DFT results

With HSE06 hybrid DFT, we obtain for cubic perovskite RbMgF3 [Pm-3m] a calculated band gap of 9.61 eV.
Calculations on tetragonal LaCrGa5 intermetallic [P4/mmm] with r2SCAN meta-GGA yield a calculated band gap of 0.00 eV.
Calculations on monoclinic strontium chromium ruthenium oxide (Sr2CrRuO6) [C2/m] with HSE06 hybrid DFT yield a calculated band gap of 2.04 eV.
Calculations on tetragonal francium manganese bromide (Fr3Mn2Br7) [I4/mmm] with HSE06 hybrid DFT yield a calculated band gap of 4.34 eV.
With HSE06 hybrid DFT, we obtain for monoclinic strontium indium uranium oxide (Sr2InUO6) [P21/c] a calculated band gap of 3.90 eV.
In the lab, Mg2GeO4 (spinel, Fd-3m) shows an optical gap of 5.1 eV (film, spectroscopic ellipsometry). Calculations on Mg2GeO4 [Fddd] with r2SCAN meta-GGA yield a calculated band gap of 3.95 eV.
With HSE06 hybrid DFT, we obtain for triclinic Er2Te5O13 [P-1] (remark: 4f levels left out) a calculated band gap of 4.16 eV.
With HSE06 hybrid DFT, we obtain for orthorhombic barium vanadium oxide (BaV10O15) [Cmce] a calculated band gap of 1.85 eV.